Simulation summary

crystal, space group, case, method, result
Os9Cu7Zn2H2, P3m1, no spin, DFT (r2SCAN), density 15.11 g/cm³; cohesive energy 5.33 eV/atom; states at Fermi level 0.361 per eV per atom
MgGaGeN3, "Cm, #8", carbon incorporated on the nitrogen sublattice, "the study of a defect (r2SCAN, against HSE06's band edges)", "defect's formation energy in mid-gap, under the growth that favours it 2.27 eV"
SrMo2O4(AsO4)2, "P21/c, #14", -, DFT (r2SCAN), shear modulus 33 GPa; Young's modulus 84 GPa
Pd3Se8, "P21, #4", -, DFT (r2SCAN), bulk modulus 23 GPa
Mg2CuZn3, "P63/mmc, #194", -, DFT (r2SCAN), formation energy -0.2 eV per atom
La3NiInS7, "P63, #173", -, hybrid DFT (HSE06), calculated band gap 3.0 eV
NaAgAu2Hf2O6, C2/m, (13-1) surface, DFT (r2SCAN), surface energy 0.9 J/m²
NaGa2Hf2N5, P3m1, -, DFT (r2SCAN), magnetic moment 0.0 μB per atom